Calculated properties

Ag1 Co4 Ni1 (P6̄m2) by r2SCAN+SOC => magnetization M 1.30 Bohr magnetons per atom
Cd3 O1 Sn1 (Pm3̄m), lattice fixed to that of Ca₃SnO by optB88-vdW => theoretical E_g 0.00 eV
Sn2Pb2GeSTe4 (Imm2), -0.5% biaxial strain in the (001) plane by DFT-r2SCAN => theoretical E_g 0.65 eV
ZnIn2SnAs4 (I-42m) by DFT-PBEsol => mean atomic volume 26.6 Å³ per atom
Mo1 Se4 Sn1 (P2/m) by rev-vdW-DF2 => mean atomic volume 23.5 Å³ per atom
Nd1 O1 S2 Sc1 (P4/nmm) by MACE-MPA-0 (machine-learned potential) => enthalpy of formation -2.46 eV/atom
Al1 Rh2 W1 (P4/mmm) by DFT (LDA) => compression modulus 277 GPa
Ni5 Si1 (P6̄2m), under uniaxial strain of +2.25% in the [112̄0] direction by DFT-PBEsol => mean atomic volume 10.4 Å³ per atom